Within ωB97X-D3(BJ), the pre-reactive complex for the protonolysis reaction TaBr5 + HCOOH → Ta(HCOO)Br4 + HBr in the gas phase (singlet) is found to have a tantalum–bromine distance for the bond that the reaction cleaves of 2.56 Å, a tantalum-bromine bond order from Mayer analysis for the bond that the reaction breaks of 0.90, a hydrogen–oxygen distance for the bond that the reaction cleaves of 0.99 Å, a hydrogen-oxygen bond order from Mayer analysis for the bond that the reaction breaks of 0.87, a d(Ta–O) for the bond formed by the reaction of 2.22 Å and a Mayer bond order of the Ta–O bond formed in the reaction of 0.40. the product complex of the gas-phase ligand exchange TaBr5 + Al(CH3)3 → Ta(CH3)Br4 + Al(CH3)2Br (singlet) was studied in ωB97X-D3(BJ), where its tantalum–bromine distance for the bond that the reaction cleaves equals 2.74 Å, its tantalum-bromine bond order from Mayer analysis for the bond that the reaction breaks equals 0.54, its aluminum–carbon distance for the bond that the reaction cleaves equals 5.26 Å, its aluminum-carbon bond order from Mayer analysis for the bond that the reaction breaks equals 0.00, its d(Ta–C) for the bond formed by the reaction equals 2.13 Å and its Mayer bond order of the Ta–C bond formed in the reaction equals 1.18. Within ωB97X-D3(BJ), the bimolecular gas-phase exchange TaBr5 + SiH2Cl2 → TaBr4Cl + SiH2BrCl is found to have a d(Ta-Br) for the reacting bond of reactant 1 of 2.46 Å, a MBO(Ta–Br) for the reacting bond in the first reactant of 1.15, a Hirshfeld charge q_Ta in reactant 1 of 0.48 e, a second reactant's reacting Si–Cl bond length of 2.04 Å, a BO_Mayer(Si–Cl) of the reacting bond in reactant 2 of 1.18 and a net atomic charge of Si in the second reactant from Hirshfeld analysis of 0.35 e. the prereaction complex for the ligand exchange TaBr5(g) + SiH3N(CH3)2(g) → Ta(N(CH3)2)Br4(g) + SiH3Br(g) (singlet) was studied in ωB97X-D3(BJ), where its tantalum–bromine distance for the bond that the reaction cleaves equals 2.49 Å, its tantalum-bromine bond order from Mayer analysis for the bond that the reaction breaks equals 1.08, its silicon–nitrogen distance for the bond that the reaction cleaves equals 1.81 Å, its silicon-nitrogen bond order from Mayer analysis for the bond that the reaction breaks equals 0.86, its d(Ta–N) for the bond formed by the reaction equals 2.43 Å and its Mayer bond order of the Ta–N bond formed in the reaction equals 0.37. the bimolecular gas-phase insertion step SiF2 + TaBr5 → Ta(SiBrF2)Br4 was studied in ωB97X-D3(BJ), where its Ta···Br distance for the cleaved bond in the product equals 2.97 Å, its MBO of the broken Ta–Br bond in the product equals 0.35, its r_Ta–Si (new bond, product geometry) equals 2.54 Å, its MBO(Ta–Si) for the new bond in the product equals 0.91, its r_Si–Br (new bond, product geometry) equals 2.26 Å and its MBO(Si–Br) for the new bond in the product equals 0.98. Within ωB97X-D3(BJ), the pre-reactive complex for the protonolysis reaction TaBr5 + CH3OH → Ta(CH3O)Br4 + HBr in the gas phase (singlet) is found to have a tantalum–bromine distance for the bond that the reaction cleaves of 2.50 Å, a tantalum-bromine bond order from Mayer analysis for the bond that the reaction breaks of 1.03, a hydrogen–oxygen distance for the bond that the reaction cleaves of 0.97 Å, a hydrogen-oxygen bond order from Mayer analysis for the bond that the reaction breaks of 0.92, a d(Ta–O) for the bond formed by the reaction of 2.27 Å and a Mayer bond order of the Ta–O bond formed in the reaction of 0.38. the pre-reactive complex in the gas-phase insertion reaction of TaBr5 with SiH2 to give Ta(SiH2Br)Br4 (singlet) was studied in ωB97X-D3(BJ), where its tantalum–bromine distance for the bond that the reaction cleaves equals 2.63 Å, its tantalum-bromine bond order from Mayer analysis for the bond that the reaction breaks equals 0.63, its d(Ta–Si) for the bond formed by the reaction equals 3.18 Å, its Mayer bond order of the Ta–Si bond formed in the reaction equals 0.26, its d(Si–Br) for the bond formed by the reaction equals 2.43 Å and its Mayer bond order of the Si–Br bond formed in the reaction equals 0.72.